Simulation summary

formula	symmetry	method	volume [Å³ per atom]
Sr2Pd6Sn	C2/m	PET-OMat-S (machine-learned potential)	20.7